crystal, method, remark, log10 of the rate constant for desorption in s⁻¹ at 200 °C, log10 of the rate constant for desorption in s⁻¹ at 300 °C, log10 of the rate constant for desorption in s⁻¹ at 400 °C
atomic Cl adsorbed on Al-terminated NiAl(100), detailed balance with unit sticking on optB88-vdW//rev-vdW-DF2, the same calculation in rev-vdW-DF2 missed its lab check on binding energies, -31.3, -23.4, -17.8